First-principles data

compound  space group  case  method  Pd solution energy E_sol [eV]  enthalpy of solution of Pd at saturation [eV]  misfit volume of Pd [Å³]
Ti4AlC3 (titanium aluminum carbide)  P6_3/mmc, no. 194  isolated Pd solute atom  DFT-r2SCAN  0.08  1.54  -0.8
Zr2TaC2 (zirconium tantalum carbide)  C2/c, no. 15  isolated Pd solute atom  DFT-r2SCAN  2.28  3.42  -2.1
ScZr5N6 (scandium zirconium nitride)  C2/m, no. 12  isolated Pd solute atom  DFT-PBEsol  2.00  2.21  2.4
Hf5MoN6  C2/m  dilute Pd solute  DFT-r2SCAN  0.19  0.57  3.4